When sulfur incorporated on the carbon sublattice neighboring vanadium incorporated on the silicon sublattice in 4H-SiC (4H, q = +1, S = 1, kk configuration (quasi-cubic C and Si sites), C3v symmetry) is calculated with HSE06, the combined contribution of all carbon atoms to the net spin magnetisation is 0.06 electrons, the combined contribution of all sulfur atoms to the net spin magnetisation is 0.03 electrons, the combined contribution of all silicon atoms to the net spin magnetisation is 0.12 electrons and the combined contribution of all vanadium atoms to the net spin magnetisation is 1.79 electrons.